Simulation summary

- monoclinic Au$_5$Ag$_2$Cu (C2/m, No. 12): HSE06 density of states N(E) averaged over approximately E$_F$ ± 0.4 eV 0.243 states/eV per atom
- tetragonal BaZn$_3$Ga (I4mm, No. 107), neutral Zn-site vacancy (4-fold site), 25-atom supercell: LDA density of states N(E) averaged over approximately E$_F$ ± 0.4 eV 0.538 states/eV per atom
- orthorhombic CaZn$_2$Sn$_2$ (Fmmm, No. 69): r²SCAN density of states N(E) averaged over approximately E$_F$ ± 0.4 eV 0.197 states/eV per atom
- trigonal Ca$_3$ZnAl$_3$Ge$_2$ (P31m, No. 157), Cu replacing Ge, 1/6 substitution: r²SCAN density of states N(E) averaged over approximately E$_F$ ± 0.4 eV 0.309 states/eV per atom
- trigonal PtTiNb$_2$S$_8$ (P3m1, No. 156), neutral Pt-on-S antisite defect (site 2 of 8), 36-atom supercell: HSE06+D3(BJ) density of states N(E) averaged over approximately E$_F$ ± 0.4 eV 0.322 states/eV per atom
- trigonal Ta$_2$CrMn$_8$Al (P3m1, No. 156), neutral Mn-site vacancy (next to 3 Al, 6 Mn and 3 Ta), 36-atom supercell: r²SCAN (remark: doubtful) density of states N(E) averaged over approximately E$_F$ ± 0.4 eV 0.946 states/eV per atom, spin polarization around the Fermi energy -6.92 %, total spin magnetic moment of the cell 33.75 μB, highest spin moment of any atom 3.262 μB
- tetragonal USbTe (P4/nmm, No. 129), neutral Sb-site vacancy, 24-atom supercell: PBEsol density of states N(E) averaged over approximately E$_F$ ± 0.4 eV 2.257 states/eV per atom, spin polarization around the Fermi energy 86.78 %, highest spin moment of any atom 2.325 μB
- Mg14AgIn (P4/mmm), neutral Mg vacancy (site 5 of 5), 32-atom cell: WC density of states N(E) averaged over approximately E$_F$ ± 0.4 eV 0.433 states/eV per atom
- FePtTe4 (P2/m): TM density of states N(E) averaged over approximately E$_F$ ± 0.4 eV 0.646 states/eV per atom, spin polarization around the Fermi energy -38.52 %, highest spin moment of any atom 0.786 μB
- orthorhombic Ba$_2$Pt$_3$Ga (Pmm2, No. 25): PBEsol density of states N(E) averaged over approximately E$_F$ ± 0.4 eV 0.517 states/eV per atom
- trigonal Hf$_6$CN (P-31c, No. 163), Cl replacing C, doped with 25% chlorine: PBEsol density of states N(E) averaged over approximately E$_F$ ± 0.4 eV 0.644 states/eV per atom
- monoclinic Fe$_2$Pt$_5$Ni$_5$ (C2/m, No. 12), neutral Pt-site vacancy (next to 2 Fe, 7 Ni and 3 Pt), 36-atom supercell: r²SCAN density of states N(E) averaged over approximately E$_F$ ± 0.4 eV 0.806 states/eV per atom, spin polarization around the Fermi energy -58.32 %, total spin magnetic moment of the cell 36.51 μB, highest spin moment of any atom 3.375 μB